DFT results

When a (100)-oriented surface of PbSnS$_2$ (C2/m, #12) (20.6 Å film) is calculated with GGA-PBEsol, the mean nearest-neighbor separation is 2.691 Å, the separation of the film's two opposite outermost atomic planes is 18.93 Å and the minimum distance between any two atoms is 2.621 Å.

We ran GGA-PBEsol on a (100)-oriented surface of BaPtSi$_3$ (I4mm, #107) (4.4 Å film) and found that its mean nearest-neighbor separation is 2.601 Å, its separation of the film's two opposite outermost atomic planes is 3.053 Å and its minimum distance between any two atoms is 2.391 Å.

When a (10-10)-oriented surface of Ti$_3$CN$_2$ (P-3m1, #164) (5.2 Å film) is calculated with GGA-PBEsol, the mean nearest-neighbor separation is 1.923 Å, the separation of the film's two opposite outermost atomic planes is 3.981 Å and the minimum distance between any two atoms is 1.892 Å.

We ran GGA-PBEsol on the (110) surface of vacancy-ordered double perovskite Cs2PtBr6 (Fm-3m) (15.0 Å film) and found that its mean nearest-neighbor separation is 2.740 Å, its separation of the film's two opposite outermost atomic planes is 14.62 Å and its minimum distance between any two atoms is 2.463 Å.

When a (11-20)-oriented surface of Pb$_2$STe (R-3m, #166) (6.5 Å film) is calculated with GGA-PBEsol, the mean nearest-neighbor separation is 2.936 Å, the separation of the film's two opposite outermost atomic planes is 4.600 Å and the minimum distance between any two atoms is 2.857 Å.

When a (010)-oriented surface of Pb$_6$SSe$_2$Te$_3$ (C2/m, #12) (6.6 Å film) is calculated with GGA-PBEsol, the mean nearest-neighbor separation is 2.981 Å, the separation of the film's two opposite outermost atomic planes is 4.565 Å and the minimum distance between any two atoms is 2.862 Å.

When the (0001) surface of Co3Si (P63/mmc) (5.9 Å film) is calculated with GGA-PBEsol, the mean nearest-neighbor separation is 2.380 Å, the separation of the film's two opposite outermost atomic planes is 3.975 Å and the minimum distance between any two atoms is 2.368 Å.

When the (110) surface of HfW (Pm-3m) (9.3 Å film) is calculated with GGA-PBEsol, the mean nearest-neighbor separation is 2.757 Å, the separation of the film's two opposite outermost atomic planes is 6.995 Å and the minimum distance between any two atoms is 2.739 Å.

We ran GGA-PBEsol on a (110) film of Ta (about 14 Å thick, with Mo for the outermost Ta) and found that its mean nearest-neighbor separation is 2.695 Å, its thickness between the outermost atoms is 11.12 Å and its nearest-neighbour distance from a substitution site to the rest of the slab is 2.639 Å.

We ran GGA-PBEsol on the (100) surface of ZrTiO4 (Pmn21) (7.8 Å film) and found that its mean nearest-neighbor separation is 1.849 Å, its separation of the film's two opposite outermost atomic planes is 6.211 Å and its minimum distance between any two atoms is 1.790 Å.

When a (100)-oriented surface of orthorhombic ZnGeN$_2$ (Pna2$_1$, #33) (10.9 Å film) is calculated with GGA-PBEsol, the mean nearest-neighbor separation is 1.860 Å, the separation of the film's two opposite outermost atomic planes is 9.376 Å and the minimum distance between any two atoms is 1.772 Å.

When the (010) surface of MgZn3O4 (Cm) (6.6 Å film) is calculated with GGA-PBE, the mean nearest-neighbor separation is 1.927 Å, the separation of the film's two opposite outermost atomic planes is 5.039 Å and the minimum distance between any two atoms is 1.885 Å.

We ran GGA-PBEsol on a (010)-oriented surface of ZrSiN$_2$F$_2$ (Fdd2, #43) (9.8 Å film) and found that its mean nearest-neighbor separation is 1.747 Å, its separation of the film's two opposite outermost atomic planes is 10.01 Å and its minimum distance between any two atoms is 1.633 Å.

We ran GGA-PBEsol on a sheet of HfSnSe2S2 and found that its mean nearest-neighbor separation is 2.586 Å, its thickness between the outermost atoms is 3.258 Å, its a is 7.326 Å, its length of lattice vector b is 7.431 Å, its average distance from Se to its 3 nearest neighbors is 2.684 Å and its average distance from S to its 3 nearest neighbors is 2.569 Å.

When a (100)-oriented surface of Ga$_2$PSb (Pmn2$_1$, #31) (8.3 Å film) is calculated with GGA-PBE, the mean nearest-neighbor separation is 2.432 Å, the separation of the film's two opposite outermost atomic planes is 7.112 Å and the minimum distance between any two atoms is 2.325 Å.

We ran GGA-PBEsol on a (100)-oriented surface of Sc$_2$InAl$_2$N$_5$ (C2/m, #12) (13.2 Å film) and found that its mean nearest-neighbor separation is 2.036 Å, its separation of the film's two opposite outermost atomic planes is 12.14 Å and its minimum distance between any two atoms is 1.850 Å.